A surface Al atom (bonded to 4 O; 3.4 Å below the adsorbate-free surface's top heavy atom) beside intact adsorbed MoF6 on non-crystalline Al2O3 carrying 7.2 OH per nm² of surface (adsorbate coverage of 0.90 per nm²) was studied in HSE06 ΔSCF on r2SCAN+rVV10 geometries (remark: its lab check passed, but had no case like this; one small patch, and a learned potential made the glass; the surface is metastable, as it has a lower form; includes a rearrangement of the slab; its calibration, in a metal, may not carry over; at best metastable, as a reacted form is lower; a bond of the surface opens), where its Al 2p3/2 core ionization energy (relative to the vacuum level of the surface with no adsorbate, calibrated using one experimental peak) equals 79.94 eV.

A surface Al atom (bonded to 6 Ni and 4 Al, and to Cl of the adsorbate; level with the adsorbate-free surface's top heavy atom; one of 3 alike) beside reacted PCl3 (split into P (on Al and Ni) and 3 × Cl (on Al and Ni)) on bare NiAl(110) (coverage 1.08 per nm²) was studied in RPBE ΔSCF on r2SCAN+rVV10 geometries (remark: its lab check passed, but had no case like this; its calibration, in a metal, may not carry over; other products may be lower), where its Al 2p3/2 XPS peak position on a Fermi-referenced binding-energy scale calibrated with one measured line equals 72.83 eV.